DFT results

The Hf self-interstitial (Hf_{i}) in baddeleyite-type HfO2 (charge +1, spin 1/2, about C1 symmetry, nucleus: O with 4 Hf at 2.12 to 2.23 Å, 4.66 Å from the atom with the most spin) was studied in hybrid DFT (HSE06), where its smallest-magnitude principal value of the ¹⁷O hyperfine tensor equals -3.61 MHz, its intermediate-magnitude principal value of the ¹⁷O hyperfine tensor equals -4.16 MHz, its principal component of A(¹⁷O) with the largest absolute value equals -9.64 MHz and its core-polarisation term of the isotropic ¹⁷O HFCC equals 0.96 MHz.
Within hybrid DFT (HSE06), O-site N complexed with Cu in an interstitial position (N_{O}–Cu_{i}) in α-quartz SiO2 (charge +1, spin 1/2, about C1 symmetry, nucleus: O with 2 Si at 1.63 to 1.67 Å and 1 Cu at 2.31 Å, 2.31 Å from the atom with the most spin) is found to have a smallest-magnitude principal value of the ¹⁷O hyperfine tensor of -19.9 MHz, an intermediate-magnitude principal value of the ¹⁷O hyperfine tensor of -20.2 MHz, a principal component of A(¹⁷O) with the largest absolute value of -42.9 MHz and a core-polarisation term of the isotropic ¹⁷O HFCC of 5.50 MHz.